{"formula": "RbKCl2", "sg": "P4/mmm", "case": "+1.5% uniaxial strain along [100], other dimensions held", "xc": "DFT (PBE)", "lowest optical phonon at the zone centre (negative if imaginary) [cm⁻¹]": 49.31, "mean electronic relative permittivity": 2.263, "long-wavelength refractive index (mean over directions)": 1.504}
{"formula": "ZrGeN2", "sg": "R-3m", "xc": "PET-OMat-S (machine-learned potential)", "lowest optical phonon at the zone centre (negative if imaginary) [cm⁻¹]": -162.4}
{"formula": "HfSSe", "sg": "P2/m", "case": "biaxially strained by +3% in the (100) plane", "xc": "rev-vdW-DF2", "lowest optical phonon at the zone centre (negative if imaginary) [cm⁻¹]": 43.25}
{"formula": "ordered K3OBr0.5I0.5", "sg": "P4/mmm", "xc": "DFT (PBE)", "lowest optical phonon at the zone centre (negative if imaginary) [cm⁻¹]": 40.83}